First-principles data

r2SCAN+rVV10 predicts that perovskite LaLuO3 ((001) film at +2% biaxial strain, space group P21/m) (remark: not checked against measurements) has a CN_eff(Lu) of 6, a maximum displacement d_max of Lu from its ideal site of 0.00 Å and a maximum displacement d_max of O from its ideal site of 0.73 Å.